* Pd5Sn (space group C2/m), In substituting for Pd (site 3 of 3), 1 in 30: optB88-vdW (remark: doubtful: it includes the strain energy of another functional's geometry) substitution energy -0.3 eV
* orthorhombic SnGe7Se7Te (space group Pmm2), neutral vacant Se site (Va_Se) (site 3 of 5), 32-atom cell: HSE (remark: doubtful: the step to a band edge, which was taken from another method's bands, may not hold here) calculated gap between filled and empty levels 0.000 eV
* cubic Ti3In (space group Fm-3m), neutral Ti antisite on the In site (Ti_In), 32-atom cell, Ti-rich: PET-OMat-S (machine-learned potential) formation energy 0.1 eV
* monoclinic Hf2CuGe2 (space group C2/m): GGA-PBEsol lowest optical phonon at the zone centre (negative if imaginary) 81.58 cm⁻¹
* MnAu3, (100) film, about 8 Å thick: GGA-PBEsol lattice constant a 4.012 Å, lattice constant b 8.103 Å, mean distance to the nearest neighbour 2.792 Å, height between the outermost atoms 6.006 Å
* cubic VIrCuGa (space group F-43m), (110) surface, 14.7 Å film: GGA-PBEsol surface energy 2.0 J/m2
* Ag2HgSnSe4 (space group Pmn21), V substituting for Sn, 1 in 4: TM net spin moment of the cell 0.928 μB, largest spin moment on one atom 1.021 μB
* rhombohedral BaMo6Te8 (space group R-3), neutral Mo antisite on the Te site (Mo_Te) (3-fold site), 30-atom cell: HSE (remark: doubtful: the average over energy may be far from the value at the Fermi level itself, and can even change the other way) density of states within about 0.4 eV of the Fermi level 0.241 states/eV per atom